First-principles data

Compound & Space group & Case & Functional & Remark & Result & lab value \\
\hline
gaseous TaF & - & name: tantalum monofluoride & r2SCAN-D4//ωB97X-D3(BJ) & the singlet is spin-contaminated, so the true gap is probably about twice this & electronic energy of the singlet relative to the triplet 0.01 eV & - \\
one Ag adatom on free-standing graphene with an isolated C vacancy at a biaxial tensile strain of 6% & - & adsorbed state, 71-atom supercell of the sheet & r2SCAN+rVV10 & - & work function (on the atom's side) 4.47 eV & - \\
monoclinic HfO$_2$ & - & B$_{i}$ defect, N↑ − N↓ equivalent to 1 μB at q = 0 and 0 μB at q = -1 & DD-r2SCAN & one charge is never the lowest (negative U) & mass-weighted displacement ΔQ between the charge states (0/-1) 6.06 amu^½ Å; largest displacement of an atom between the charge states (0/-1) 0.72 Å & - \\
one Sn atom replacing one Si atom 3.2 Å under the Si-terminated (110) face of Mo$_3$Si & - & - & rev-vdW-DF2 & this method missed its lab check on pure metals & substitution energy (Sn taken from solid α-Sn, Si returned to solid Si) 1.69 eV & - \\
oxygen-doped wurtzite Ga$_{0.75}$Sc$_{0.25}$N (12.5% of the anion sites) with 4.17% compensating cation vacancies & - & fully relaxed Ga$_{34}$Sc$_{12}$N$_{42}$O$_6$ supercell, one special quasi-random structure & PBEsol & the same calculation in HSE06 missed its lab check & calculated band gap (counting any defect levels) 2.0 eV & - \\
gas-phase dissociative ionization e⁻ + In(EtCp)Me2 → In(EtCp)Me + CH3⁺ + 2 e⁻ & - & - & PBE0-D3(BJ)//ωB97X-D3(BJ) & not checked against measurements & thermochemical threshold energy at 0 K 12.44 eV & - \\
4H-SiC & - & P$_{i}$ defect, 4H host, orientation-averaged, defect in the +3 charge state, scattering by free electrons and holes omitted & PBEsol (partly with r2SCAN force constants) + T-matrix and Boltzmann transport & the same calculation in r2SCAN missed its lab check on dopants that give free carriers; the defect's scattering is probably a little low; from a small supercell, whose images affect the defect strongly; the force constants are rough & threshold defect concentration (lowering the lattice thermal conductivity at 300 K by 10%) 7.9e+18 cm⁻³; threshold defect concentration (lowering the lattice thermal conductivity at 300 K by 50%) 1.4e+20 cm⁻³ & - \\
Re(0001) + 1.0 O nm⁻² (terrace) & - & etch step *ReO2 + *O → ReO3(g) (the Re is an adatom, and takes O from the terrace), A = 1.05 nm² per surface cell & RPBE//r2SCAN+rVV10 & not checked against measurements; a higher saddle may lie on the way; the open-shell product is less sure & overall barrier (largest rise from any state to a later one, desorption included) 3.80 eV & - \\
H/Si(110) surface, H-covered everywhere but the reaction site & - & reaction GeCl4(g) → GeCl3* + Cl* (dissociative adsorption) at two top atoms that surface each other across a trough (bare Si and bare Si), lateral cell area of 1.25 nm² & RPBE//r2SCAN+rVV10 & not checked against measurements & adsorption energy before reaction (negative if bound) 0.21 eV; reaction energy (from the separated reactants to the product) -1.93 eV & - \\
bcc Mo Σ3(110) twist GB with Cu solute & - & occupying Mo lattice sites, 2.37 solutes per nm² & r2SCAN + Landauer transport & this method missed its lab check on pure metals' clean boundaries; may not be converged & specific resistance added to the clean boundary's 0.119 fΩ m²; specific resistance 0.879 fΩ m²; mean electron reflection probability 50.4 %; Landauer conductance per area 0.5734 ×10¹⁵ S/m² & - \\
one adsorbed Ir atom at an A-type step (square microfacet) of Ir(111) with an alternating Ir–Zn step edge & - & - & r2SCAN+rVV10 & the adatom is metastable, as it's lower once it enters or rearranges the surface; the added element's arrangement is assumed & energy at the step's foot relative to the terrace -1.501 eV & - \\
gaseous Hf(NEtMe)4 & - & - & PBE0-D3(BJ) & - & dipole moment 0.15 D; HOMO energy -5.69 eV; calculated HOMO-LUMO gap 5.45 eV; zero-point energy 1152.6 kJ/mol; standard entropy at 298 K 720 J/(mol K); harmonic wavenumber of the strongest infrared band 2961 cm-1 & - \\
Cl substituting for Si at the coincidence interface of B20 CoSi(001) with Ta-terminated WC-type TaN(0001) & - & substituting for Si 1.3 Å from the interface plane, one solute atom per 1.54 nm², matched at 8:21 surface cells, rotated by 0°, TaN strained by -0.5% and -1.5% & r²SCAN & not checked against measurements; an idealized interface, with no sites tried inside the TaN; the host has moments that may be an artifact; the interface was relaxed in a higher electronic state & segregation energy from a substitutional site in bulk CoSi (negative if bound) -1.91 eV & - \\
amorphous multicomponent oxide with In, Ga and Zn cations in a mole ratio of 1:3:6 & - & O atom (neighbours Ga at 1.90 Å (which has 4 O), Zn at 1.96 Å (3 O), Zn at 2.03 Å (5 O), Zn at 2.07 Å (3 O); 2.93 Å from the defect) at an O vacancy (charge 0; the missing O was bonded to 1 Ga and 3 Zn; nearest metals Ga at 1.6 Å, Zn at 1.6 Å, Zn at 1.9 Å, Zn at 2.5 Å and Zn at 3.3 Å), 1 eV broadening, energies calibrated against the measured ZnO peak & LAK with a full core hole on r2SCAN geometries & not checked against measurements; a learned potential made the glass & peak cross-section of the O K-edge absorption (1st of 3 peaks) 1.13 Mb; peak cross-section of the O K-edge absorption (2nd of 3 peaks) 0.97 Mb; peak cross-section of the O K-edge absorption (3rd of 3 peaks) 0.57 Mb & - \\
hydroxylated α-cristobalite SiO$_2$(101) (4.9 OH/nm², single silanols) & - & etch step (*O)3ZrF + HCl(g) → (*O)2ZrClF···*OH (HCl adding across the Zr-O back bond; Zr in place of the reacting Si atom), 1.63 nm² slab model & HSE06-D3(BJ)//r2SCAN+rVV10 & r2SCAN+rVV10 missed its lab check on barriers; a lower adsorbed state, with the proton already passed, may exist & activation barrier (from the adsorbed state) 0.27 eV & - \\
the gas-phase ligand exchange Ga(C2H5)3 + BH3 → GaH(C2H5)2 + BH2CH2CH3 & - & - & ωB97X-D3(BJ) & - & reaction entropy at 298 K and 1 bar 38.2 J/(mol K); zero-point contribution to the reaction enthalpy 1.5 kJ/mol & - \\
EtOH adsorbed on β-Si3N4(0001) with 6.0 NH2 and 6.0 NH per nm² & - & coverage 0.67 per nm², intact & RPA@PBEsol//r2SCAN+rVV10 & not checked against measurements & adsorption energy (negative if bound) -0.42 eV & - \\
pair of neutral Si and Sc atoms in vacuum & - & most stable electronic state found, E = 0 for the dissociated atoms & scalar-relativistic PBE0 & not checked against measurements & interaction energy (0.15 Å apart) 10317.8 eV; interaction energy (0.2 Å apart) 5909.0 eV; interaction energy (0.25 Å apart) 3735.2 eV; interaction energy (0.3 Å apart) 2563.8 eV; interaction energy (0.35 Å apart) 1791.0 eV; interaction energy (0.4 Å apart) 1258.5 eV & - \\
LuNi$_2$ Laves phase & Fd$\bar{3}$m & - & r²SCAN & - & lattice constant a 7.003 Å & a = 7.085 Å (C15 Cu2Mg type) \\
C-type Dy2O3 & - & C atom occupying a Dy lattice site, substitutional on Wyckoff letter d (multiplicity 24), surrounded by 6 oxygen atoms averaging 2.28 Å away & r2SCAN with HSE06 band edges & this method missed its lab check & highest stable charge 1 e; lowest stable charge -3 e & - \\
In5 cluster adsorbed on graphene & - & adsorbed without reacting with the surface & PBEsol & the same calculation in r2SCAN+rVV10 missed its lab check & energy of the heaped or upright form less the flat-lying form -0.15 eV & - \\
aqueous cleavage of the Si-C bond of Si(OH)3-CH2OH (a cluster model of a low-k film, as made or after a plasma) by water & - & competing associative path, not the lowest found, 3 extra explicit waters, pure water & ωB97M-V/SMD//B3LYP-D4 & this method missed its lab check & Gibbs energy barrier at 25 °C (largest rise from the reactants or any minimum reached first) 169.3 kJ/mol & - \\
Pt$_5$AlP & P4/mmm & structure optimized with r2SCAN & r²SCAN & - & ballistic conductance per area (across the (001) plane) 0.211 ×10¹⁵ S/m²; ballistic conductance per area (across the (100) plane) 0.173 ×10¹⁵ S/m²; ballistic conductance per area (across the (110) plane) 0.175 ×10¹⁵ S/m²; ballistic conductance per area (across the (101) plane) 0.188 ×10¹⁵ S/m²; ballistic conductance per area (across the (111) plane) 0.180 ×10¹⁵ S/m² & - \\
Ir$_2$Al$_9$ & P2$_1$/c & r²SCAN geometry, a < b < c setting & r2SCAN + spin-orbit coupling & - & mean Fermi velocity 5.53 ×10⁵ m/s & - \\